crystal & theory & closest C-C contact distance [angstrom] \\
\hline
the Σ3 (111)[1-10] symmetric tilt grain boundary in diamond-cubic C & DFT-r2SCAN & 1.54 \\